DFT results

ordered SnS₁.₅Se₀.₅ (P3m1, #156), As_Se center, site fraction 1/4; revPBE+D3(BJ); substitution energy: 1.6 eV
TaSn₂Se₆ (P3̄m1, #164), Sb_Sn center, site fraction 1/8; rev-vdW-DF2 (remark: doubtful: it includes the strain energy of another functional's geometry); substitution energy: 0.7 eV
Ge4TeSe3 (R3m), Bi substituting for Te, 1 in 4; AM05 (remark: doubtful: it includes the strain energy of another functional's geometry); substitution energy: 1.0 eV
Al2CTe (R3m), Cd substituting for Al (4-fold site), 1 in 32; DFT-r2SCAN; substitution energy: 1.5 eV